{"compound": "Ga2AlP2Bi", "space_group": "I-4m2", "method": "r2SCAN meta-GGA", "mass density [g cm⁻³]": 5.109, "average distance from each atom to its closest neighbor [Å]": 2.450, "lattice parameter a [Å]": 4.063, "c lattice constant [Å]": 17.23, "average Bi-site bond length (4 nearest neighbors) [Å]": 2.655}
{"compound": "pyrite-type MgSe2", "method": "DFT (PBEsol)", "mass density [g cm⁻³]": 4.568, "average distance from each atom to its closest neighbor [Å]": 2.492, "lattice parameter a [Å]": 6.423, "closest interatomic contact involving magnesium [Å]": 2.704}
{"compound": "ordered KNa0.5Li0.5Se", "space_group": "P-4m2", "method": "DFT (PBEsol)", "mass density [g cm⁻³]": 2.816, "average distance from each atom to its closest neighbor [Å]": 2.954, "lattice parameter a [Å]": 4.590, "c lattice constant [Å]": 7.448, "average Se-site bond length (4 nearest neighbors) [Å]": 2.782}
{"compound": "WNbCN", "space_group": "Pmma", "method": "r2SCAN meta-GGA", "mass density [g cm⁻³]": 11.98, "average distance from each atom to its closest neighbor [Å]": 2.163, "lattice parameter a [Å]": 5.542, "lattice parameter b [Å]": 2.958, "c lattice constant [Å]": 5.122, "average W-site bond length (6 nearest neighbors) [Å]": 2.199}
{"compound": "K2PtF4Cl2", "space_group": "I4/mmm", "method": "r2SCAN meta-GGA", "mass density [g cm⁻³]": 4.036, "average distance from each atom to its closest neighbor [Å]": 2.286, "lattice parameter a [Å]": 6.466, "c lattice constant [Å]": 8.269, "average K-site bond length (12 nearest neighbors) [Å]": 3.147}
{"compound": "ordered AgZnInSe2.5S0.5", "space_group": "P1", "method": "r2SCAN meta-GGA", "mass density [g cm⁻³]": 5.430, "average distance from each atom to its closest neighbor [Å]": 2.470, "lattice parameter a [Å]": 7.213, "lattice parameter b [Å]": 7.235, "c lattice constant [Å]": 7.249, "mean separation ⟨d⟩ between sulfur and its 4 closest neighbors [Å]": 2.444}
{"compound": "Sr4CaCdO6", "space_group": "C2/m", "method": "HSE06 hybrid DFT", "mass density [g cm⁻³]": 5.257, "average distance from each atom to its closest neighbor [Å]": 2.484, "lattice parameter a [Å]": 18.35, "lattice parameter b [Å]": 3.553, "c lattice constant [Å]": 6.154, "conventional unit-cell parameter β [deg]": 109.4}
{"compound": "Hf4N", "space_group": "Pm-3m", "method": "r2SCAN meta-GGA", "mass density [g cm⁻³]": 13.28, "average distance from each atom to its closest neighbor [Å]": 2.436, "lattice parameter a [Å]": 4.498, "average distance from the Hf site to its first coordination shell [Å]": 2.870}